crystal; space group; system; method; remark; result
the transition state of the gas-phase reaction Hf(CH3O)3Cp + Si(OH)(CH3)(OSiH3)2 → Hf(OSi(CH3)(OSiH3)2)(CH3O)3 + CpH; -; "singlet path; second reactant: a molecular model of a silanol beside a methyl; surface modeled: a low-k organosilicate"; ωB97X-D3(BJ); another of the model's groups binds in the highest saddle, which may lie too low; "magnitude of the imaginary frequency 1253 cm-1; Hf-H distance (additional bond between the two reactants) 2.51 Å; Hf-H Mayer bond order (additional bond between the two reactants) 0.12; total Hirshfeld charge on the first reactant's atoms 0.06 e"
substitutional Mg at the Co site 0.1 Å below the Co/Si-terminated CoSi(100) surface; -; Mg relaxes off the site; r2SCAN+rVV10 on rescaled rev-vdW-DF2 geometries; "the same calculation in rev-vdW-DF2 missed its lab check on pure metals; the slab may have a lower magnetic state; the clean slab may be magnetic"; substitution energy (Mg taken from solid Mg, Co returned to ferromagnetic solid Co) 0.07 eV
low-density amorphous InGaZnO4 (5.24 g/cm³); -; "Zn atom (bonded to 4 O; 3.45 Å from the defect) at interstitial H (charge -1; as H on metal; nearest metals In at 1.9 Å, In at 2.1 Å, Ga at 3.1 Å, Ga at 3.1 Å and Zn at 3.4 Å)"; r2SCAN; "not checked against measurements; a learned potential made the glass; usually not the lowest form at this charge; without the cell's charged background, about 0.2 eV higher per unit of positive charge; with the core hole its sign may differ"; "initial-state Zn 1s binding-energy shift (relative to its element's mean in the defect-free film) -0.17 eV; initial-state Zn 1s binding-energy shift (relative to the same atom without the defect) -0.14 eV"
Te on S's site in free-standing monolayer 2H-MoS2; -; -; r2SCAN+rVV10; "a lower bound, as the guest's own compounds aren't counted; not checked against measurements"; "formation energy when neutral (Mo-rich, with Te from solid Te) -0.26 eV; formation energy when neutral (S-rich, with Te from solid Te) 1.13 eV"
gaseous SiMe3Cl; -; name: chlorotrimethylsilane; ωB97X-D3(BJ); -; "Si-C distance (center to ligand) 1.861 Å; Si-Cl distance 2.079 Å; C-Si-C angle 112 degrees; C-Si-Cl angle 107 degrees"
the reaction Mo(PF3)6(g) + 6 N2O(g) → Mo(s) + 6 POF3(g) + 6 N2(g); -; -; optB88-vdW//rev-vdW-DF2; this method missed its lab check, putting depositions too far uphill; "electronic reaction energy -15.60 eV; reaction free energy with each gas at 1 bar (200 °C) -19.48 eV; reaction free energy with each gas at 1 bar (300 °C) -20.20 eV; reaction free energy with each gas at 1 bar (400 °C) -20.92 eV"
Ir_6 on clean α-Al2O3(0001); -; lowest form found, unreacted with the surface; PBEsol; the same calculation in r2SCAN+rVV10 missed its lab check; "binding energy per atom against isolated adatoms (positive if bound) 3.12 eV; energy to detach one atom as an isolated adatom 4.15 eV; energy per atom relative to the bulk metal 2.73 eV; binding energy per atom against free atoms (positive if bound) 5.64 eV; energy to split into adsorbed clusters of 4 and 2 atoms 4.10 eV; energy to split into adsorbed clusters of 3 and 3 atoms 4.80 eV"
4-layer stack of H-MoTe2 in AbA CaC AbA BcB stacking; -; sites lettered from the bottom, anions in capitals; HSE06 on r2SCAN+rVV10 geometries; not checked against measurements; theoretical band gap 1.35 eV
NbAu2; P6/mmm, hexagonal; -; RPBE + Boltzmann transport with electron-phonon scattering; "the same calculation in r2SCAN missed its lab check; the lattice has imaginary phonons at 295 K in one or more functionals"; "phonon-limited resistivity at 295 K (along a) 31.9 μΩ cm; phonon-limited resistivity at 295 K (along c) 16.0 μΩ cm; phonon-limited resistivity at 295 K (from the conductivity's mean over directions) 23.9 μΩ cm; electron mean free path at 295 K, as ρλ over the phonon-limited resistivity 8.52 nm"
gaseous SnMeEt⁺; -; doublet, cation of: ethyl(methyl)tin; ωB97X-D3(BJ); -; zero-point energy 2.725 eV
Zn and Si co-doped wurtzite GaN (16.7% and 16.7% of cation sites, respectively); -; (0001) film at -2% biaxial strain, one quasi-random Ga32Zn8Si8N48 cell; r2SCAN+rVV10; this method missed its lab check; "optical permittivity perpendicular to c 5.19; optical permittivity along c 5.52"
freestanding HfO2 membrane with (010) faces and 6 cation layers, derived from the monoclinic P21/c polymorph; -; with 2 H2O taken up on each face per 26 Å² cell; HSE06 on r2SCAN+rVV10 geometries; "not checked against measurements; sensitive to the arrangement of H; the k-mesh can miss a band edge"; "ionisation energy (mean of both faces) 6.78 eV; electron affinity (mean of both faces) 0.96 eV; theoretical band gap (counting any surface states) 5.82 eV"